{"compound": "C₁₉H₁₃N₅O₂", "space_group": "Cc, #9", "method": "r²SCAN+rVV10", "N 2p orbital occupancy per atom": 3.5, "band center ε_2p − E_VBM of occupied N states [eV]": -3.85}
{"compound": "Sr2SnS4", "space_group": "P21/c", "method": "r²SCAN+rVV10", "Sn 5s orbital occupancy per atom": 1.2, "band center ε_5s − E_VBM of occupied Sn states [eV]": -8.29, "Sn 5p orbital occupancy per atom": 2.1, "S 3p orbital occupancy per atom": 5.0, "band center ε_3p − E_VBM of occupied S states [eV]": -1.77}